DFT-PBEsol gives Zn$_3$GaAl$_4$ [R$\bar{3}$m, rhombohedral] a shear modulus of 22 GPa and a Young's modulus E of 60 GPa. r2SCAN+rVV10 gives CaSn$_4$Te$_5$ [I4/mmm, tetragonal] a ΔE$_f$ of -0.60 eV atom⁻¹. Boltzmann equation in PET-MAD, on a structure that the potential relaxed and DFT didn't predicts that La3CI6 [P-1] (temperature: 300) has a MLIP-BTE fraction of phonon thermal conductivity arising from intermode tunneling at 300 K of 24.14 %, a relative contribution of four-phonon processes to the scattering of heat-carrying modes at 300 K, from the Boltzmann transport equation with a machine-learned potential of 18.4 %, a MLIP-BTE mean free path Λ$_{50}$ at 50% thermal conductivity accumulation at 300 K of 14.4 nm, a κ$_L$ along a at 300 K (MLIP, BTE) of 0.25 W/mK, a phononic thermal conductivity κ$_{ph}$ parallel to the crystallographic b axis at 300 K from the BTE with a machine learning potential (MLP) of 0.22 W/mK and a c-axis lattice thermal conductivity at 300 K from the Boltzmann transport equation with a machine-learned potential of 0.23 W/mK. r2SCAN+U predicts that MnF$_4$ (manganese tetrafluoride) [I4$_1$md, tetragonal] has a shear modulus of 22 GPa and a Young's modulus E of 58 GPa. DFT (r2SCAN) gives the (110) surface of Al2SnTe [I-42d] an IP of 4.83 eV. Boltzmann equation in the hybrid HSE06 predicts that orthorhombic lanthanum scandate [Pnma, orthorhombic] (temperature: 300) has a HSE06 lattice thermal conductivity κ$_{lat}$ at 300 K, averaged over x, y and z of 5.18 W/mK, a κ$_L$ along the lowest-κ direction at 300 K (HSE06, BTE) of 4.61 W/mK, a lattice thermal conductivity anisotropy ratio κ$_{max}$/κ$_{min}$ at 300 K (BTE, HSE06) of 1.23, a mean relative phonon linewidth at 300 K (BTE, HSE06) of 2.70 % and an off-diagonal fraction κ$_{OD}$/κ$_L$ at 300 K from phonon Boltzmann transport at the HSE06 level of 8.00 %. DFT (r2SCAN) predicts that Na$_2$Cr$_3$Hf$_4$Si$_3$O$_{24}$ [P$\bar{1}$, triclinic] has a ΔE$_f$ of -2.74 eV atom⁻¹. DFT (r2SCAN) predicts that KInSb3P [Pnma] has a magnetic moment of 0.00 μB/atom. r2SCAN+U predicts that NaFePtO$_4$ [P2/m, monoclinic] has a compression modulus of 81 GPa. DFT (r2SCAN) predicts that HoVB$_4$ [P6/mmm, hexagonal] has a ρ(300 K) for 8 nm × 8 nm wire from r2SCAN of 23.3 uOhm cm. r2SCANh gives SnGeSe$_2$ [P2$_1$3, cubic] (remark: without LO-TO splitting) an ω$_{max}$(Γ) of 214 cm-1. DFT (r2SCAN) gives the (111) face of TiNiPt$_2$ [P4/mmm, tetragonal] (non-spin-polarized) a work function of 5.15 eV. DFT (r2SCAN) gives Sr$_7$LaV$_4$O$_{16}$ [P4mm, tetragonal] a ΔE$_f$ of -3.10 eV atom⁻¹. r2SCANh gives Ga2Se5 [I4/m] a static dielectric constant ε$_0$ of 30.7. r2SCAN+rVV10 predicts that LiBaN [P4/nmm, tetragonal] has a theoretical density of 4.43 g/cm3, a formation energy ΔE$_{cp}$ relative to the most competing phases of 162 meV/atom and a cohesive energy per atom of 3.30 eV atom⁻¹. G0W0 with the Bethe-Salpeter equation (from r2SCAN) predicts that ZnThF$_6$ [R$\bar{3}$m, rhombohedral] has a computed optical bandgap at the G0W0/BSE level of 8.22 eV, a G0W0-BSE energy of the first direct exciton of 8.30 eV and a computed exciton binding energy included in the optical gap of 1.35 eV.